compound, symmetry, theory, result
Tl2KAsI6, "R3, no. 146", r²SCAN+rVV10, volume 41.8 Å³/atom
GaPt4MgSc2, "P4/mmm, no. 123", r2SCAN meta-GGA, interband ε2 (0.5 eV) 52; interband ε2 (0.75 eV) 46; interband ε2 (1 eV) 24; interband ε2 (1.25 eV) 25; interband ε2 (1.5 eV) 19; interband ε2 (2 eV) 12